orthorhombic Nb₃ZrC (Pnma), face: (1 0 1), rich: C by DFT-LDA → γ_(101) (most stable termination, C-rich limit) 2.21 J/m^2, WF of the (101) termination with the lowest surface energy at the C-rich chemical potential limit 3.82 eV